At the DD-PBE0 on HSE06 geometries level, the point defect Tc_Si in Si (charge 0, spin 1/2, about D2d symmetry, nucleus: Si with 3 Si at 2.36 Å and 1 Tc at 2.37 Å, 2.37 Å from the atom with the most spin, mean of 4 alike) (remark: the isotropic part lacks core polarization) shows a Si-29 contact hyperfine constant of 30.9 MHz and an anisotropic ²⁹Si hyperfine constant b (A∥ = a + 2b) of 1.29 MHz.
According to PBEsol on HSE06 geometries, interstitial C in 4H-SiC in P63mc (4H polytype, charge 0, spin 1, about Cs symmetry, nucleus: Si with 4 C at 1.78 to 1.89 Å, 2.64 Å from the atom with the most spin) (remark: the isotropic part lacks core polarization) has a Si-29 contact hyperfine constant of -55.9 MHz and an anisotropic ²⁹Si hyperfine constant b (A∥ = a + 2b) of -4.84 MHz.